Computed values

vdW-DF-C09 predicts that a sulfur-for-iodine substitution (site 1 of 2) in ordered Rb0.5K0.5PbI3 (space group No. 146) (1/18 substitution) (remark: doubtful: it includes the strain energy of another functional's geometry) has a substitution energy of 2.0 eV.

r²SCAN gives Cd4SnGeO8 (space group C2/m) a theoretical widest gap near the Fermi level of 0.790 eV and a theoretical gap between filled and empty levels of 0.790 eV.

GAM predicts that a tin-for-arsenic substitution (site 1 of 6) in ordered In0.625Ga0.375As (space group No. 25) (1/16 substitution) has a theoretical gap between filled and empty levels of 0.000 eV.

r²SCAN predicts that a lead-for-chromium substitution in CrN (chromium nitride) (space group No. 139) (1/16 substitution) has a lattice constant a of 2.984 Å, a lattice constant c of 4.197 Å, a mean distance from the doped site to its 6 nearest neighbours of 2.210 Å and a change in volume per atom of 4.369 %.

HSE12 gives a Ti5Ru4Rh(110) slab (space group No. 123) (film thickness 8.6 Å) a work function of 4.6 eV.

HSE gives Mg6Pt5Ag (space group No. 10) (remark: doubtful: it includes the strain energy of another functional's geometry) a formation energy of -0.9 eV/atom.

GGA-PBEsol predicts that a neutral copper-site vacancy (site 2 of 7) in Pd2Cu13 (space group No. 2) (30 atoms/cell) has a density of states within about 0.4 eV of the Fermi level of 0.324 states/eV per atom.

LDA predicts that a tungsten-for-germanium substitution (site 2 of 2) in GeS2 (germanium disulfide) (space group No. 43) (1/12 substitution) has a theoretical widest gap near the Fermi level of 0.824 eV and a theoretical gap between filled and empty levels of 0.409 eV. When undoped GeS2 (phase not stated) is measured, the band gap is 3.4 eV.

GGA-PBEsol gives Au4Cu3 (space group No. 139) a bulk modulus of 170 GPa.

HSEsol gives TaMo3Se6Te2 (space group No. 156) a largest spin moment on one atom of 0.468 μB.

BLYP+D3 gives a neutral tellurium-site vacancy (site 3 of 9) in Bi2Sb4Te9 (space group No. 156) (45-atom supercell, elemental reference states) (remark: doubtful: it includes the strain energy of another functional's geometry) a formation energy of 1.9 eV.

GGA-PBEsol gives a RuPt5Pd4(101) slab (space group No. 123) (film thickness 10.8 Å) a work function of 5.1 eV.

MVS gives Sc substituting for Ge in half-Heusler TiPtGe (space group F-43m) (1 in 8) a net spin moment of the cell of 1 μB and a largest spin moment on one atom of 0.399 μB.

GGA-PBEsol gives the (11-20) surface of CeAgGe (space group P63mc) (9.0 Å film) (remark: doubtful) a magnetic moment of 0.3 μB/atom.

HSE gives a neutral K-on-Na antisite in KNaLi2S2 (space group P4mm) (24-atom cell) a theoretical widest gap near the Fermi level of 3.864 eV and a theoretical gap between filled and empty levels of 3.864 eV.

r²SCAN gives a neutral Te vacancy (6-fold site) in a sheet of ScTe3 (32-atom cell) a height between the outermost atoms of 8.808 Å, a mean outward shift of the defect site's first shell of neighbours of -0.017 Å and a largest shift of a host atom of 0.153 Å.